Simulation summary

| compound | space group | method | bulk modulus B0 [GPa] |
|---|---|---|---|
| Ti2Mo2N3 | C2/m | MACE-MPA-0 (machine-learned potential) | 245 |
| La4Ga4SeS | C2/m | SevenNet-l3i5 (machine-learned potential) | 58 |